amorphous InGaZnO4 with a low mass density of 5.24 g cm⁻³, O atom (bonded to 2 In and 1 Zn; 1.82 Å from the defect) at interstitial H (charge -1; as a hydroxyl; nearest metals Zn at 2.5 Å, In at 2.7 Å, In at 2.9 Å, Zn at 3.0 Å and In at 3.4 Å) by r²SCAN (remark: not checked against measurements; a learned potential made the glass; the structure isn't a minimum in HSE06; it may ionize in a larger cell; metals trap two of the electrons, and in HSE06 such forms are almost never as stable as charge +1; without the cell's charged background, about 0.2 eV higher per unit of positive charge; with the core hole its sign may differ) -> initial-state O 1s core-level binding energy shift relative to the O average in the defect-free film -0.19 eV, defect-induced initial-state shift in the O 1s binding energy of the same atom 0.08 eV